Computed values

## Ta$_{8}$N$_{9}$ (space group P6$_{3}$/mcm, hexagonal)
r2SCAN meta-GGA results
energy of formation: -1.33 eV per atom

## AlCo$_{3}$Fe$_{2}$ (space group P-3m1, trigonal)
r2SCAN meta-GGA results
density: 7.66 g/cm³
energy above competing phases: -1 meV/atom
cohesive energy: 4.86 eV/atom
states at Fermi level: 0.15 per eV per atom

## VW (space group Cmmm)
r2SCAN meta-GGA results
volume: 14.5 Å³ per atom

## ZrY$_{2}$O$_{5}$ (space group Pnma, orthorhombic)
HSE06 hybrid DFT results
computed least direct gap: 5.19 eV

## (001)-oriented Pt$_{2}$Ta surface (space group Pnma, orthorhombic)
r2SCAN meta-GGA results
work function: 4.18 eV

## AlAsO$_{4}$ (space group P3$_{1}$21, trigonal)
r2SCAN meta-GGA results
bulk modulus: 35 GPa
measured: bulk modulus 36 GPa (trigonal)

## Ba$_{3}$AsCl$_{3}$ (space group Pm-3m, cubic)
HSE06 hybrid DFT results
computed least direct gap: 1.61 eV
computed band gap with spin-orbit coupling: 1.57 eV

## Be$_{8}$Zn$_{8}$PbGe$_{15}$N$_{32}$ (space group P-4, tetragonal)
B3LYP results
volume: 10.7 Å³ per atom

## AlGa$_{2}$Ni$_{2}$ (space group P-3m1, trigonal)
r2SCAN meta-GGA results
volume: 13.5 Å³ per atom

## SnGeI4 (space group P2/m)
r2SCAN meta-GGA results
density: 4.78 g/cm³
energy above competing phases: 7 meV/atom
cohesive energy: 2.44 eV/atom

## AlIr$_{2}$Ti$_{3}$B$_{4}$ (space group P6$_{3}$/mmc, hexagonal)
r2SCAN meta-GGA results
energy of formation: -0.91 eV per atom

## Al$_{3}$Fe$_{2}$ (space group I4/mmm, tetragonal), spin-unpolarized
r2SCAN meta-GGA results
computed band gap: 0.00 eV